Calculated properties

AM05+U predicts that substitutional vanadium on the W site in WMoO6 (P4mm) (1 in 4) (remark: doubtful) has a total magnetic moment per cell of 0.102 Bohr magnetons and a maximum atom-resolved spin moment of 0.009 Bohr magnetons.
PBE+D3 predicts that substitutional Sr on the Cs site in CsKH2 (R-3m) (1 in 7) (remark: doubtful: the k-mesh, or the interpolation on it, may be too coarse) has a total magnetic moment per cell of 0.000 Bohr magnetons and a maximum atom-resolved spin moment of 0.000 Bohr magnetons.
LDA predicts that substitutional Sc on the Mo site (next to 4 S and 2 Te) in Mo4Te3S5 (Cm) (12.5% Sc) (remark: doubtful) has a total magnetic moment per cell of 0.009 Bohr magnetons and a maximum atom-resolved spin moment of 0.002 Bohr magnetons.
PBEsol+D3(BJ) predicts that a neutral F vacancy in rutile MgF2 (P42/mnm) (24-atom cell) (remark: doubtful) has a total magnetic moment per cell of 1 Bohr magnetons and a maximum atom-resolved spin moment of 0.038 Bohr magnetons.
PBEsol gives substitutional C on the N site (site 2 of 8) in GeSi2N4 (Pm) (1 in 16) a total magnetic moment per cell of 1 Bohr magnetons and a maximum atom-resolved spin moment of 0.229 Bohr magnetons.
r2SCAN gives a neutral Mn-on-Cd antisite in CdMnSe2 (Cm) (32-atom cell) a total magnetic moment per cell of 5 Bohr magnetons and a maximum atom-resolved spin moment of 4.326 Bohr magnetons.
r2SCAN gives substitutional Pb on the Bi site (site 2 of 2) in a sheet of Bi2InSbS2Te4 (1 in 4) (remark: doubtful) a total magnetic moment per cell of 1 Bohr magnetons.
r2SCAN predicts that a neutral F monovacancy (next to 1 Sn) in Tl4GeSnF12 (P-3m1) (36-atom cell) has a total magnetic moment per cell of 1 Bohr magnetons and a maximum atom-resolved spin moment of 0.094 Bohr magnetons.
PBE gives a neutral O interstitial in NiO (R-3m) (28-atom cell) (remark: doubtful) a total magnetic moment per cell of 0.001 Bohr magnetons.
PBE predicts that Ge substituting for Ga in CaGa2As2 (R-3m) (1 in 14) (remark: doubtful: the moment doesn't fit the electron count, so bands are partly filled on this k-mesh) has a total magnetic moment per cell of 0.546 Bohr magnetons and a maximum atom-resolved spin moment of 0.046 Bohr magnetons.
PBEsol predicts that substitutional Na on the Mg site in Mg2ZnO3 (P-3m1) (1 in 8) (remark: doubtful: the moment doesn't fit the electron count, so bands are partly filled on this k-mesh) has a total magnetic moment per cell of 0.807 Bohr magnetons and a maximum atom-resolved spin moment of 0.093 Bohr magnetons.
PBE+D3 predicts that a neutral Si vacancy in alpha-quartz SiO2 (P3121) (27-atom cell) has a total magnetic moment per cell of 4 Bohr magnetons and a maximum atom-resolved spin moment of 0.959 Bohr magnetons.
PBEsol gives Hf substituting for Ti (site 1 of 2) in MnNiTi2O6 (R3) (1 in 8) (remark: not the ground state; doubtful: the moment doesn't fit the electron count, so bands are partly filled on this k-mesh) a total magnetic moment per cell of 27.9 Bohr magnetons and a maximum atom-resolved spin moment of 4.268 Bohr magnetons.
PBEsol gives a neutral Sn monovacancy in SnSi4C5 (R3m) (40-atom cell) (remark: doubtful: the moment doesn't fit the electron count, so bands are partly filled on this k-mesh) a total magnetic moment per cell of 1.125 Bohr magnetons and a maximum atom-resolved spin moment of 0.219 Bohr magnetons.
PBEsol+U predicts that a neutral Cr monovacancy in AuCrO2 (C2/m) (32-atom cell) (remark: doubtful: the moment doesn't fit the electron count, so bands are partly filled on this k-mesh) has a total magnetic moment per cell of 1.551 Bohr magnetons and a maximum atom-resolved spin moment of 2.964 Bohr magnetons.
PBEsol gives a neutral Si vacancy (site 3 of 3) in SnGe2Si3N8 (Pm) (28-atom cell) (remark: doubtful: the moment doesn't fit the electron count, so bands are partly filled on this k-mesh) a total magnetic moment per cell of 2.717 Bohr magnetons and a maximum atom-resolved spin moment of 0.498 Bohr magnetons.